Calculated properties

At the DFT-r2SCAN level, triclinic Mg₄Cu₃Zn₁₁ in #2 shows a formation energy of -0.15 eV/atom.